Calculated properties

short-circuited W(110)/Hf0.5Zr0.5O2(001)/W(110) capacitor with a polar Pca2_1 film, 8 cation planes thick, ordered alloy, bcc W strained to fit the film, abrupt single-domain model, polarization counted from cubic fluorite, polarized from bottom to top, with one added H atom between cation planes 4 and 5 from the bottom, one per 79 Å², neutral cell, planes counted from the interface that the polarization points away from | r2SCAN+rVV10 (remark: not checked against measurements) | cation ⟨q_Bader⟩ in cation layer 1: 2.43 e | cation ⟨q_Bader⟩ in cation layer 2: 2.67 e | cation ⟨q_Bader⟩ in cation layer 3: 2.67 e | cation ⟨q_Bader⟩ in cation layer 4: 2.67 e | cation ⟨q_Bader⟩ in cation layer 5: 2.66 e | cation ⟨q_Bader⟩ in cation layer 6: 2.67 e
short-circuited Ru(0001)/Hf0.5Zr0.5O2(111)/Ru(0001) capacitor with a polar Pca2_1 film, 6 cation planes thick, ordered alloy, hcp Ru strained to fit the film, abrupt single-domain model, polarization counted from cubic fluorite, with Ge in place of all the outermost cations at its top interface, polarized away from the top interface, planes counted from the interface that the polarization points away from | r2SCAN+rVV10 (remark: not checked against measurements) | cation ⟨q_Bader⟩ in cation layer 1: 2.08 e | cation ⟨q_Bader⟩ in cation layer 2: 2.67 e | cation ⟨q_Bader⟩ in cation layer 3: 2.67 e | cation ⟨q_Bader⟩ in cation layer 4: 2.67 e | cation ⟨q_Bader⟩ in cation layer 5: 2.67 e | cation ⟨q_Bader⟩ in cation layer 6: 2.53 e